Calculated properties

We ran DFT (LDA) on a (1 0 0)-oriented surface of BaNiS2 (P4/nmm) (t_film = 10.8 Å) and found that its near-Fermi-level density of states (DOS, window half-width ≈ 0.2 eV) is 0.539 states/eV per atom. We ran DFT-PBE on L10 NiCu (remark: doubtful) and found that its near-Fermi-level density of states (DOS, window half-width ≈ 0.2 eV) is 1.215 states/eV per atom. We ran DFT-PBE on C49 HfGe2 and found that its near-Fermi-level density of states (DOS, window half-width ≈ 0.2 eV) is 0.263 states/eV per atom. When the (10-11) surface of TiCo6Ge6 (P6/mmm) (7.6 Å film) is calculated with DFT (LDA), the near-Fermi-level density of states (DOS, window half-width ≈ 0.2 eV) is 0.850 states/eV per atom. We ran DFT-PBEsol on a (11-20)-oriented surface of WMo6 (R-3) (t_film = 5.9 Å) and found that its near-Fermi-level density of states (DOS, window half-width ≈ 0.2 eV) is 1.059 states/eV per atom. We ran DFT-PBE on a (110) film of TaAl (about 12 Å thick ({100} on the underlying cubic axes), with Co for the outermost Al) and found that its near-Fermi-level density of states (DOS, window half-width ≈ 0.2 eV) is 1.051 states/eV per atom. We ran PBE+SOC on WReSe4 (Cm) and found that its near-Fermi-level density of states (DOS, window half-width ≈ 0.2 eV) is 0.386 states/eV per atom. We ran WC on a (1 1 0)-oriented surface of alpha-LiBi (t_film = 7.1 Å) (remark: doubtful) and found that its near-Fermi-level density of states (DOS, window half-width ≈ 0.2 eV) is 0.502 states/eV per atom. We ran MS2 on HfN (P6_3/mmc) and found that its near-Fermi-level density of states (DOS, window half-width ≈ 0.2 eV) is 0.257 states/eV per atom. We ran PBE+D3(BJ) on a (1 1 0)-oriented surface of Si2CGe (Pmn2_1) (t_film = 9.2 Å) and found that its near-Fermi-level density of states (DOS, window half-width ≈ 0.2 eV) is 0.234 states/eV per atom. We ran r2SCAN+rVV10 on a (1 1 0)-oriented surface of Ta2W (P4/mmm) (t_film = 4.6 Å) and found that its near-Fermi-level density of states (DOS, window half-width ≈ 0.2 eV) is 1.056 states/eV per atom. We ran DFT (LDA) on a (0 0 1)-oriented surface of ZrGaH3 (Cmcm) (t_film = 5.5 Å) and found that its near-Fermi-level density of states (DOS, window half-width ≈ 0.2 eV) is 0.268 states/eV per atom.